cadmium germanium phosphide chalcopyrite was studied in DFT-LDA, where its computed smallest direct gap equals 0.606 eV. When it is measured, the band gap is 1.8 eV.
Within hybrid DFT (HSE06), K3Cl2Br (No. 164) is found to have a computed smallest direct gap of 5.739 eV.
Within hybrid DFT (HSE06), MgRh2Al (No. 123) is found to have a lowest optical phonon at the zone centre (negative if imaginary) of 140.6 cm⁻¹.
Sc4BiSb3S4 (No. 107) was studied in DFT (r2SCAN), where its energy of formation equals -1.37 eV per atom.
Zr2Ti2PbAs (No. 107) was studied in vdW-DF-C09 (remark: doubtful: it includes the strain energy of another functional's geometry), where its energy of formation equals -0.58 eV per atom.
Hf4AlPb (No. 97) was studied in hybrid DFT (HSE06), where its elastic constant C33 equals 234.6 GPa, its elastic constant C44 equals 89.40 GPa, its Poisson's ratio (Hill average) equals 0.247, its longitudinal speed of sound in a polycrystal equals 4.212 km/s, its transverse speed of sound in a polycrystal equals 2.441 km/s and its elastic Debye temperature equals 289.3 K.
Within DFT (PBEsol), TaCoGe (P63mc) is found to have an energy of formation of -0.46 eV per atom.
SrCaCdAsSb (No. 36) was studied in DFT (PBEsol), where its volume equals 28.4 Å³ per atom.
Within r2SCAN0, Ga2AlN2P (No. 44) (+2.4% biaxial strain parallel to (001)) is found to have a computed band gap of 2.18 eV.
Within DFT (r2SCAN), CrCoNi2 (No. 123) is found to have a density of 8.687 g/cm³, a mean distance to the nearest neighbour of 2.469 Å, a lattice constant a of 3.492 Å, a lattice constant c of 3.579 Å and a mean distance from the Ni site to its 12 nearest neighbours of 2.490 Å.
Sn2OFBr (No. 67) (sheared by +3.6% between the [010] and [001] axes) was studied in mBEEF, where its energy relative to the unstrained cell equals -3.755 meV/atom and its shear stress equals 0.030 GPa.
Sn8PbGe (P4/m) was studied in DFT (PBEsol) (remark: doubtful: the cell and its end members may not have kept one structure), where its energy of mixing from Sn4Pb and Sn4Ge in the I4/m structure equals 6.542 meV/atom.
Within HSE12s, Pd2CuSn2 (No. 12) is found to have a volume of 18.5 Å³ per atom.
delafossite YCuO2 (No. 166) was studied in DFT (r2SCAN) (remark: without LO-TO splitting), where its top optical phonon equals 678 cm⁻¹.
Within DFT-LDA, Ta2CrRu (No. 225) is found to have a volume of 14.6 Å³ per atom.
SrPtTeO6 (P312) was studied in MACE-MPA-0 (machine-learned potential) (remark: without LO-TO splitting), where its top optical phonon equals 610 cm⁻¹.
Within DFT (PBEsol), ZrTiSi2 (Amm2) is found to have a density of states within about 0.2 eV of the Fermi level of 0.326 states/eV per atom, a mean Fermi velocity of 3.834 10⁵ m/s, a shear modulus (Hill average) of 93.81 GPa, a Young's modulus (Hill average) of 233.2 GPa, a Drude plasma energy (mean over directions) of 3.216 eV and a resistivity times mean free path, ρλ (mean over directions) of 23.42 10⁻¹⁶ Ω m².
InAlO3 (R3m) was studied in HSE06+BSE, where its refractive index at 589 nm with excitons equals 1.976.
Within DFT (r2SCAN), Sc2Ag3 (No. 139) (at a pressure of 10 GPa) is found to have a volume of 17.5 Å³ per atom.
Sc2AlN3 (Pmmn) was studied in DFT (PBEsol), where its volume equals 10.3 Å³ per atom.
Sr2AuSb (Fm-3m) was studied in hybrid DFT (HSE06), where its computed band gap equals 0.87 eV.
Within DFT (PBEsol), Ba3MgO4 (Cmmm) is found to have a mean electron mass of 0.56 electron masses.
Within hybrid DFT (HSE06), ordered Al0.25In0.75As0.25Sb0.75 (No. 8) is found to have a hole mass (harmonic mean over directions) of 0.100 m_e and an energy of mixing from In4AsSb3 and Al4AsSb3 in the I-42m structure of 3.123 meV/atom.
Within DFT (PBEsol), NaBiTe2 (No. 160) is found to have a static permittivity of 35.4.